DFT results

Calculations on a nearest-neighbor O_i–Zr_Hf pair in monoclinic HfO2 in #14 (charge state +2) with r2SCAN meta-GGA (remark: such values missed their lab check) yield an O 1s initial-state CLS (binding-energy scale, perfect-crystal reference) of one atom at a distance of 1.3 Å from the defect centre of 3.82 eV, an O 1s initial-state CLS (binding-energy scale, perfect-crystal reference) of one atom at a distance of 1.5 Å from the defect centre of 6.13 eV, an O 1s initial-state CLS (binding-energy scale, perfect-crystal reference) of one atom at a distance of 1.6 Å from the defect centre of 0.51 eV, an O 1s initial-state CLS (binding-energy scale, perfect-crystal reference) of one atom at a distance of 2.1 Å from the defect centre of 0.67 eV, an O 1s initial-state CLS (binding-energy scale, perfect-crystal reference) of one atom at a distance of 2.4 Å from the defect centre of 0.47 eV and an initial-state ΔEB(O 1s), defective minus perfect crystal, for a single atom 2.9 Å from the defect centre (lower signed value of 2 site types there) of 0.40 eV.
With r²SCAN+rVV10, we obtain for SiI4 adsorbed on bare Si(100), with buckled dimers (p(2×2)) (coverage 0.85 per nm², reacted: split into SiI2 (on Si) and 2 × I (on Si), 2 I-Si bonds opened) (remark: this method missed its lab check; other products may be lower) a ΔE_ads, reactive, from the gas phase (exothermic < 0) of -3.89 eV.
With HSE06 on r²SCAN geometries, we obtain for an O atom (bonded to 1 Ga and 2 Zn; to 1 In, 1 Ga and 2 Zn without the defect; 2.66 Å from the defect) at an O vacancy holding one H (charge +1; as H on metal; the missing O was bonded to 1 Ga and 2 Zn; nearest metals Ga at 1.7 Å, Zn at 2.0 Å, Ga at 3.0 Å, Zn at 3.1 Å and Ga at 3.7 Å) in reduced-density amorphous InGaZnO4 (ρ = 5.53 g cm⁻³) (remark: such values missed their lab check; a learned potential made the glass) a ¹⁷O quadrupolar coupling constant C_Q of 5.20 MHz.
With RPBE, we obtain for a single Ru adatom on one layer of pseudomorphic Ni on Cu(100) (remark: the same calculation in r2SCAN+rVV10 missed its lab check on metal adatoms; the adatom is metastable, as it's lower once it enters or rearranges the surface; the added element's arrangement is assumed) an adsorption energy referenced to the isolated gas-phase atom (negative if bound) of -4.958 eV.
Calculations on a freestanding 3.02-nm-thick (111)-oriented thin film of W in #229 (33 monolayers) with RPBE on rescaled r²SCAN geometries (remark: this method missed its lab check on elements' work functions) yield a workfunction ϕ of 4.04 eV.
With r²SCAN ΔSCF on r²SCAN+rVV10 geometries, we obtain for a Cl atom (bonded to Ta) of intact adsorbed TaCl5 on Si3N4(0001) (β phase, NH2: 6.0 nm⁻², NH: 6.0 nm⁻²) (0.67 nm⁻² coverage) (remark: not checked against measurements; a bond of the surface opens) an EB(Cl 2p3/2) − EB(Cl 2p3/2 of gaseous TaCl5, site bonded to Ta at 2.27 Å) of -4.81 eV, an initial-state part of the Cl 2p3/2 shift (relative to Cl bonded to Ta in gaseous TaCl5, 2.27 Å from its heavy neighbour) of -3.76 eV and a final-state (screening) part of the Cl 2p3/2 shift (relative to Cl bonded to Ta in gaseous TaCl5, 2.27 Å from its heavy neighbour) of -1.05 eV.
With r²SCAN+rVV10, we obtain for pyridine adsorbed on fluorinated α-Al2O3(0001), with 15.3 bridging F per nm² (adsorbed without dissociation, 0.73/nm²) a sum of the net atomic Bader charges over the adsorbate of 0.03 e and a vacuum level shift ΔE_vac due to adsorption of -0.07 eV.
Calculations on HfCl4 adsorbed on OH-terminated 4H-SiC(0001) (one OH per surface Si atom) (0.98 nm² supercell) with transition-state theory on ωB97M-V//r²SCAN+rVV10 (remark: not checked against measurements; on the hexagonally stacked one of this polytype's two terraces) yield an Arrhenius activation energy Ea,des for desorption of the intact molecule, T = 250 °C of 1.22 eV, a log10(k_des/s⁻¹) for molecular desorption at 150 °C of 3.5, a log10(k_des/s⁻¹) for molecular desorption at 250 °C of 6.3, a log10(k_des/s⁻¹) for molecular desorption at 350 °C of 8.2 and a log10(k_des/s⁻¹) for molecular desorption at 450 °C of 9.5.